The (101) surface of Sr2Cu [I4/mcm] (5.1 Å film) was studied in rev-vdW-DF2, where its E_vac − EF equals 2.50 eV. GaAlPSb [P2/m] was studied in PBEsol, where its E_form equals -0.03 eV per atom. The (11-20) surface of CaScCu2Ge2 [P-3m1] (8.4 Å film) was studied in PBEsol, where its specific surface energy equals 1.40 J/m^2. CrIr₂Zn [P4/mmm] was studied in HSE06 (remark: doubtful: it includes the strain energy of another functional's geometry), where its E_form equals 0.05 eV per atom. The point defect Ti_{W} in orthorhombic WB (1 out of 14) was studied in HSE06, where its substitution energy E_sub equals -2.28 eV. NbMo₄Pt₂Cu [P4̄m2] was studied in r2SCAN, where its electronic density of states near the Fermi level (within about 0.4 eV) equals 0.723 states/eV per atom. Within HSE06+D3(BJ), Sb₂S₃ [P2₁/m] (remark: doubtful) is found to have an electron effective mass of 0.31 m_e. The point defect V_{As}× (site 1 of 4) in In₆AlAs₄Sb₃ [R3m] (42 atoms per supercell, pure elements as reference) was studied in MACE-MPA-0 (machine-learned potential), where its E_form equals 1.65 eV. The point defect In_{Al} in Ba₂Pd₆AlAs [R3̄m] (1 out of 4) was studied in WC, where its electronic density of states near the Fermi level (within about 0.4 eV) equals 0.372 states/eV per atom. Within r2SCAN, a (112̄0)-oriented film of BaSrCu₂Si₂ (slab thickness of about 8 Å) is found to have an electronic density of states near the Fermi level (within about 0.2 eV) of 0.850 states/eV per atom. A sheet of Bi3InSb2Te9 [Cm] (1 layer) was studied in SevenNet-0+D3(BJ) (machine-learned potential), where its cleaving energy equals 0.44 J/m^2. NpOS [P4/nmm] was studied in HSE12s (remark: doubtful), where its electronic density of states near the Fermi level (within about 0.2 eV) equals 0.875 states/eV per atom and its electron spin polarization in an energy window around EF equals 100 %. Within v2-sregTM, ErTiSi [P4/nmm] is found to have a magnetic moment per atom of 1.03 Bohr magnetons per atom. Within r2SCAN+D3(BJ), TiSnSe₄ [P3̄m1] is found to have a cell parameter a of 3.697 angstrom and a c-axis length of 24.53 angstrom. The point defect Se_{Si}× in a sheet of SiSbSe₃ (30 atoms per supercell, pure elements as reference) was studied in r2SCAN, where its E_form equals 2.11 eV. Within PBEsol, Ga3B2P3Sb2 [R3m] is found to have an E_form of 0.04 eV per atom.